Computed values

1. GdGaCl (P-3m1): r2SCAN+rVV10 net moment 0.00 μB/atom